DFT results

We ran r2SCAN+D3(BJ)-ATM on a Cl substitutional on Se in monoclinic Ga2SeTe2 [Cc] (1 of 6 replaced) and found that its substitution energy is 0.17 eV. When Hf2Zr3N5 [I4/mmm] is calculated with r2SCAN+SOC, the density of states within about 0.4 eV of the Fermi energy is 0.308 states/eV per atom.